DFT results

Experimentally, La (Fm-3m) has a density of 6.17 g/cm³ (β (cubic)). Calculations on face-centered cubic La with DFT-PBEsol yield a crystallographic density Dx of 6.87 g/cm3, an energy above the convex hull of competing phases of 0 meV per atom and a total DOS at the Fermi energy of 1.92 per eV per atom.
Calculations on Mg2VN3 (space group Cmc21) with r2SCAN+rVV10 yield a crystallographic density Dx of 3.30 g/cm3, an energy above the convex hull of competing phases of -97 meV per atom and an E_coh of 5.03 eV atom⁻¹.
With r2SCAN+U, we obtain for trigonal Al2Ni6O9 (space group P-31m) a crystallographic density Dx of 5.84 g/cm3 and an energy above the convex hull of competing phases of 63 meV per atom.
With DFT (r2SCAN), we obtain for trigonal Hf2SrN3 (space group P-3m1) a crystallographic density Dx of 10.15 g/cm3, an energy above the convex hull of competing phases of -6 meV per atom, an E_coh of 6.54 eV atom⁻¹ and a total DOS at the Fermi energy of 0.20 per eV per atom.
With DFT (r2SCAN), we obtain for tetragonal Ni9Ge4B2 (space group I-42m) a crystallographic density Dx of 8.56 g/cm3, an energy above the convex hull of competing phases of 11 meV per atom, an E_coh of 4.93 eV atom⁻¹ and a total DOS at the Fermi energy of 0.37 per eV per atom.
In the lab, V2Cu2O7 (β (ziesite), C2/c) shows a density of 3.86 g/cm³ (measured specific gravity, synthetic). With r2SCAN+U+rVV10, we obtain for triclinic V2Cu2O7 (space group P-1) a crystallographic density Dx of 4.04 g/cm3 and an energy above the convex hull of competing phases of 13 meV per atom.
With DFT (r2SCAN), we obtain for orthorhombic Sn16Pd8H (space group Immm) a crystallographic density Dx of 8.29 g/cm3, an E_coh of 3.76 eV atom⁻¹ and a total DOS at the Fermi energy of 0.31 per eV per atom.
With r2SCAN+rVV10, we obtain for triclinic PtLa6I10 (space group P-1) a crystallographic density Dx of 5.35 g/cm3, an energy above the convex hull of competing phases of 4 meV per atom and an E_coh of 4.28 eV atom⁻¹.
Calculations on orthorhombic RhNiSb2 (space group Pnnm) with DFT (r2SCAN) yield a crystallographic density Dx of 9.21 g/cm3, an energy above the convex hull of competing phases of 0 meV per atom, an E_coh of 4.16 eV atom⁻¹ and a total DOS at the Fermi energy of 0.54 per eV per atom.
With r2SCAN+rVV10, we obtain for cubic Ge15P8Te3Br (space group Pm-3n) a crystallographic density Dx of 5.37 g/cm3, an E_coh of 3.67 eV atom⁻¹ and a total DOS at the Fermi energy of 0.344 per eV per atom.
Calculations on monoclinic AuLa2Si2 (space group C2/m) with DFT (r2SCAN) yield a crystallographic density Dx of 7.22 g/cm3, an energy above the convex hull of competing phases of 29 meV per atom, an E_coh of 4.98 eV atom⁻¹ and a total DOS at the Fermi energy of 0.47 per eV per atom.
Calculations on Cs2SnTeS4 (space group I4/mcm) with r2SCAN+rVV10 yield a crystallographic density Dx of 4.35 g/cm3, an energy above the convex hull of competing phases of 32 meV per atom and an E_coh of 3.33 eV atom⁻¹.
Experimentally, WSi2 (P6222) has a density of 10.12 g/cm³ (CrSi2 type (C40), X-ray density). With r2SCAN+rVV10, we obtain for hexagonal WSi2 (space group P6222) a crystallographic density Dx of 10.01 g/cm3, an energy above the convex hull of competing phases of 72 meV per atom and an E_coh of 6.27 eV atom⁻¹.
Calculations on tetragonal BeCuAgGeS4 (space group I-4) with DFT (r2SCAN) yield a crystallographic density Dx of 4.29 g/cm3, an energy above the convex hull of competing phases of 17 meV per atom and an E_coh of 3.84 eV atom⁻¹.
Calculations on cubic Ta3Cs2IO12 (space group P4332) with DFT (r2SCAN) yield a crystallographic density Dx of 6.67 g/cm3, an energy above the convex hull of competing phases of -54 meV per atom and an E_coh of 5.73 eV atom⁻¹.
Experiment gives NbLiO3 (trigonal 3m, R3c) a density of 4.64 g/cm³ (single crystal). With DFT (r2SCAN), we obtain for paraelectric NbLiO3 a crystallographic density Dx of 4.62 g/cm3, an energy above the convex hull of competing phases of 32 meV per atom and an E_coh of 6.07 eV atom⁻¹.
With DFT (r2SCAN), we obtain for monoclinic Zr3Sc6BaC6 (space group C2/m) a crystallographic density Dx of 3.49 g/cm3, an energy above the convex hull of competing phases of 90 meV per atom, an E_coh of 6.17 eV atom⁻¹ and a total DOS at the Fermi energy of 0.36 per eV per atom.
Calculations on tetragonal Co5Mn2Si12 (space group P4/mmm) with DFT (r2SCAN) yield a crystallographic density Dx of 5.39 g/cm3, an energy above the convex hull of competing phases of 42 meV per atom, an E_coh of 4.88 eV atom⁻¹ and a total DOS at the Fermi energy of 0.26 per eV per atom.
Measurements on SnPbO3 (phase not stated) find a density of 8.1 g/cm³. With DFT (r2SCAN), we obtain for rhombohedral SnPbO3 (space group R-3) a crystallographic density Dx of 7.13 g/cm3, an energy above the convex hull of competing phases of 20 meV per atom and an E_coh of 4.54 eV atom⁻¹.
With r2SCAN+rVV10, we obtain for LiAcMo6Se6S2 (space group P-1) a crystallographic density Dx of 6.93 g/cm3, an energy above the convex hull of competing phases of 4 meV per atom and an E_coh of 4.99 eV atom⁻¹.
Calculations on tetragonal ScLaGeTe (space group P42/mmc) with DFT (r2SCAN) yield a crystallographic density Dx of 5.58 g/cm3, an energy above the convex hull of competing phases of 150 meV per atom, an E_coh of 4.76 eV atom⁻¹ and a total DOS at the Fermi energy of 0.13 per eV per atom.
With DFT (r2SCAN), we obtain for tetragonal Co7Ti4Si4 (space group P42/nmc) a crystallographic density Dx of 6.58 g/cm3, an energy above the convex hull of competing phases of 26 meV per atom, an E_coh of 5.37 eV atom⁻¹ and a total DOS at the Fermi energy of 0.26 per eV per atom.
Calculations on tetragonal ZnNi4Fe3 (space group P4/mmm) with DFT (r2SCAN) yield a crystallographic density Dx of 8.54 g/cm3, an energy above the convex hull of competing phases of 35 meV per atom, an E_coh of 4.37 eV atom⁻¹ and a total DOS at the Fermi energy of 0.49 per eV per atom.
Calculations on TiPd4Zn3 (space group P21/m) with DFT (r2SCAN) yield a crystallographic density Dx of 9.73 g/cm3, an energy above the convex hull of competing phases of 21 meV per atom, an E_coh of 3.78 eV atom⁻¹ and a total DOS at the Fermi energy of 0.38 per eV per atom.